Simulation summary

Calculations on YPdZnGe2 (space group I-4m2) with HSE06 (remark: doubtful: it includes the strain energy of another functional's geometry) yield a formation energy from the elements of -0.77 eV/atom. Calculations on AgLi3O6Si2 (space group P21) with SevenNet-0 (machine-learned potential) (remark: without LO-TO splitting) yield a highest optical phonon frequency at Γ of 984 1/cm. With LAK, we obtain for fluorite-type CoSi2 (space group Fm-3m) (+2% biaxial strain in the (001) plane, other dimensions held) a density of states within about 0.2 eV of the Fermi energy of 0.346 states/eV per atom, a Fermi-surface average of vF of 7.427 10⁵ m/s, a strain energy Es of 11.34 meV per atom and an avg. in-plane stress (+ = tension) of 7.185 GPa. Calculations on luzonite-type InGa3P4 (space group P-43m) with PET-OMat-S+D3(BJ) (machine-learned potential) yield a lowest Γ-point phonon frequency excluding acoustic modes (imaginary reported as negative) of 71.46 1/cm, a directionally averaged lattice thermal conductivity κL at 300 K of 50.74 W/(m K) and a lattice thermal conductivity (κxx + κyy + κzz)/3 at 300 K with one isotope per element of 53.11 W/(m K). With r2SCAN, we obtain for Bi3Ga2In3P2 (space group C2) a volume per atom of 30.3 A^3/atom. With PBEsol, we obtain for ordered LiMg0.5Zn0.5Sb (space group P-4m2) an incompressibility of 43 GPa. Calculations on La2NiSi2Zn (space group Pmm2) with OFR2 (remark: doubtful: it includes the strain energy of another functional's geometry) yield a formation energy from the elements of -0.72 eV/atom. With PET-MAD-S 1.6 (machine-learned potential), we obtain for MgScTa (space group P3m1) a volume per atom of 21.0 A^3/atom.